DFT results

formula	symmetry	system	method	result
tetragonal CaRuCoSi2	I-4m2	(100)-oriented surface, slab thickness = 8.0 Å	GGA-PBEsol	average DOS within approximately ±0.2 eV of the Fermi level 0.706 states/eV per atom
tetragonal Ba2Au	I4/mcm	(100)-oriented surface, slab thickness = 7.8 Å	HSEsol	average DOS within approximately ±0.2 eV of the Fermi level 0.663 states/eV per atom
tetragonal CoPt8	I4/mmm	-	HSE	average DOS within approximately ±0.2 eV of the Fermi level 0.602 states/eV per atom; spin polarization around the Fermi energy -1.05 %; largest on-site spin moment 2.516 μB
cubic Nb2VMo	Fm-3m	(110)-oriented surface, slab thickness = 8.9 Å	HSE	average DOS within approximately ±0.2 eV of the Fermi level 0.815 states/eV per atom